Computed values

* (11-20)-oriented trigonal aluminum gallium arsenide AlGa<sub>2</sub>As<sub>3</sub> surface (P3m1, trigonal), 6.0 Å slab: HSE06@PBE valence band maximum below the vacuum level 5.55 eV
* orthorhombic ordered Ga<sub>0.2</sub>Al<sub>0.8</sub>As (Imm2, orthorhombic), neutral As-on-Al antisite (site 2 of 2), 30 atoms per supercell: GGA-PBE theoretical maximum gap around the Fermi energy 0.589 eV, theoretical E<sub>LUMO</sub> − E<sub>HOMO</sub> 0.589 eV
* (001)-oriented tetragonal strontium copper oxide Sr<sub>2</sub>CuO<sub>4</sub> surface (I4/mmm, tetragonal), 18.1 Å slab: DFT-LDA (remark: doubtful) density of states within about 0.2 eV of the Fermi energy 0.389 states/eV per atom
* monoclinic cobalt platinum palladium silicide Co<sub>2</sub>PtPdSi<sub>4</sub> (Pm, monoclinic), neutral Pt-on-Co antisite (next to 2 Co, 2 Pd and 6 Si), vs. pure elements, 32 atoms/cell: GGA-PBEsol formation energy E<sub>f</sub> -0.12 eV